First-principles data

Within r2SCAN-D4/SMD//B3LYP-D4, water-induced Si-O bond cleavage of the Si(CH2CH2CF3)(OH)2-OSiH3 cluster (low-k film or silane monolayer model) in aqueous solution (associative route in pure H₂O, 3 explicit waters in addition to the reactants) (remark: this method missed its lab check; the change with temperature is unreliable) is found to have a log10 of the per-bond transition state theory rate in s⁻¹ at 80 °C in pure H2O of -2.1 and a log10 of the per-bond transition state theory rate in s⁻¹ at 160 °C in pure H2O of -1.3.
the wet-etch step in which aqueous OH⁻ breaks the Hf-O bond of the HfO2 cluster model HfF3-OHf(OH)3 (microsolvated by 3 additional H2O, c(etchant) = 1 mol/L, bond hydrolysis) was studied in PBE0-D3(BJ)/SMD//B3LYP-D4 (remark: this method missed its lab check; the change with temperature is unreliable; the metal has fewer neighbors than in many solids, so may react far more easily than its film; the metal may hold too few waters; ωB97M-V's barriers on metals are below measured ones; forms with a further bridge, which can be much lower, were left out), where its log10 of the per-bond transition state theory rate in s⁻¹ at 80 °C in 1 M etchant equals 3.7.
the aqueous cleavage of the Ge-O bond of Ge(GeH3)3-OH (a cluster model of germanium) by HF2⁻ (extra explicit waters: 3, etchant: 1 M, mechanism: associative) was studied in LC-ωPBE-D3(BJ)/SMD//B3LYP-D4 (remark: this method missed its lab check; the change with temperature is unreliable), where its log10 of the per-bond transition state theory rate in s⁻¹ at 80 °C in 1 M etchant equals 4.9.
Within LC-ωPBE-D3(BJ)/SMD//B3LYP-D4, water attack on SiH(SiH3)(OH)-H (a cluster analogue of silicon) with Si–H bond rupture in aqueous media (associative route in pure H₂O, 3 explicit waters in addition to the reactants) (remark: this method missed its lab check; the change with temperature is unreliable) is found to have a log10 of the per-bond transition state theory rate in s⁻¹ at 80 °C in pure H2O of -4.3 and a log10 of the per-bond transition state theory rate in s⁻¹ at 160 °C in pure H2O of -2.7.
HF-induced splitting of ZrF3-OZr(OH)3 (ZrO2 model cluster) at its Zr–O bond with H3O⁺ as co-reactant under aqueous conditions (3 extra explicit H2O, [preassociated etchant] = 1 M, via initial coordination of the entering group to the metal) was studied in PBE0-D3(BJ)/SMD//B3LYP-D4 (remark: this method missed its lab check; the change with temperature is unreliable; the metal has fewer neighbors than in many solids, so may react far more easily than its film; the metal may hold too few waters; ωB97M-V's barriers on metals are below measured ones; forms with a further bridge, which can be much lower, were left out), where its log10(k_Eyring/s⁻¹) per bond at 80 °C with 1 mol/L pre-associated etchant equals 6.4.
Within r2SCAN-D4/SMD//B3LYP-D4, the aqueous cleavage of the Ge-O bond of Ge(OH)3-OGe(OH)3 (a cluster model of GeO2) by water (no further explicit waters, etchant at 1 mol/L, direct path with no adduct) (remark: this method missed its lab check; the change with temperature is unreliable) is found to have a log10 of the per-bond transition state theory rate in s⁻¹ at 80 °C in pure H2O of -1.6 and a log10 of the per-bond transition state theory rate in s⁻¹ at 160 °C in pure H2O of 0.1.
Within PBE0-D3(BJ)/SMD//B3LYP-D4, the wet chemical oxidation of the In-As bond in InAs (cluster model In(OH)2(H2O)-AsH2) by aqueous H2O2 (1 additional explicit water molecule(s), etchant 1 mol/L, stepwise oxidation) (remark: this method missed its lab check; the change with temperature is unreliable; the metal has fewer neighbors than in many solids, so may react far more easily than its film; the metal may hold too few waters; ωB97M-V's barriers on metals are below measured ones) is found to have a log10 of the per-bond transition state theory rate in s⁻¹ at 80 °C in 1 M etchant of -2.6.
the aqueous cleavage of the Si-O bond of Si(OH)2-O in the ring Si(OH)2O(SiH2O) (a cluster model of strained SiO2) by H2F3⁻ (3 further explicit waters, etchant at 1 mol/L, associative path) was studied in PBE0-D3(BJ)/SMD//B3LYP-D4 (remark: this method missed its lab check; the change with temperature is unreliable), where its log10 of the per-bond transition state theory rate in s⁻¹ at 80 °C in 1 M etchant equals 7.5.